{"compound": "C₄H₂KN₅O₆", "space_group": "P2₁/c, #14", "method": "DFT-HSE06", "calculated minimum vertical gap between the valence and conduction bands [eV]": 2.88, "calculated band gap with SOC [eV]": 2.86}
{"compound": "Pt₃Rh₂Sc₄", "space_group": "C2/m, #12", "method": "DFT-r2SCAN", "energy width ΔE of the hyperbolic window [eV]": 0.00, "interband ε2 averaged over 800–2500 nm": 42}
{"compound": "Cu₂RhBa", "space_group": "R3m, #160", "method": "DFT-r2SCAN", "remark": "metallic, and in good metals electrons carry most of the heat", "electronic contribution to the thermal conductivity at 300 K (Wiedemann–Franz law) [W/m·K]": 59, "bulk-to-shear modulus ratio": 2.84, "longitudinal sound velocity vL [km s⁻¹]": 3.78, "transverse speed of sound [km s⁻¹]": 1.85, "Debye-averaged speed of sound [km s⁻¹]": 2.08, "Debye temperature θD [K]": 222, "lower limit of lattice thermal conductivity [W/m·K]": 0.53}
{"compound": "Rb₄H₄Te₂O₁₀·10H₂O", "space_group": "P1̄, #2", "method": "DFT-r2SCAN", "dNN(H–O) [angstrom]": 0.97, "dNN(Te–O) [angstrom]": 1.85, "dNN(Rb–O) [angstrom]": 2.83}
{"compound": "ordered SBr₀.₅Cl₀.₅", "space_group": "P1, #1", "method": "r2SCAN+rVV10", "formation energy per atom [eV atom⁻¹]": -0.13}
{"compound": "MnTiC", "space_group": "P6̄2m, #189", "method": "DFT-r2SCAN", "colour parameter L*": 80, "CIELAB red-green coordinate a*": -2, "b* (CIELAB color)": 3, "C* value in CIELAB color space": 4}
{"compound": "CoLiN", "space_group": "Pnma, #62", "method": "DFT-r2SCAN", "mh* (∥ b) [m_e]": 1.6, "hole effective mass along c [m_e]": 1.7, "mh* (∥ a) [m_e]": 3.8}
{"compound": "U₅Na₇Si₄O₂₄", "space_group": "P1̄, #2", "method": "r2SCAN+U shifted to the HSE06 gap", "index of refraction at 589 nm approximately perpendicular to the bc-plane": 1.77, "refractive index along the b axis at 589 nm": 1.79, "index of refraction at 589 nm almost perpendicular to the ab-plane": 1.91}